Simulation summary

[DFT (LDA)] YSi2 [C2/m]: density of states within about 0.2 eV of the Fermi level = 0.216 states/eV per atom, shear modulus (Hill average) = 62.66 GPa, Young's modulus (Hill average) = 155.9 GPa, energy relative to the I41/amd structure = -23.98 meV/atom, Poisson's ratio (Hill average) = 0.244, longitudinal speed of sound in a polycrystal = 6.565 km/s
[DFT-r2SCAN] La3Ru2Ge3 [C2/m, no. 12], on the lattice of La3Ru2Sn3: density of states within about 0.2 eV of the Fermi level = 0.395 states/eV per atom, shear modulus (Hill average) = 26.38 GPa, Young's modulus (Hill average) = 65.50 GPa, Poisson's ratio (Hill average) = 0.241, longitudinal speed of sound in a polycrystal = 3.409 km/s, transverse speed of sound in a polycrystal = 1.990 km/s
[HISS] PuRhAl [P-62m, no. 189] (remark: not the ground state): density of states within about 0.2 eV of the Fermi level = 0.603 states/eV per atom, spin polarisation near the Fermi level = 5.78 %, largest spin moment on one atom = 4.807 μB
[DFT-PBEsol] YMnNiP2 [I-4m2]: density of states within about 0.2 eV of the Fermi level = 0.752 states/eV per atom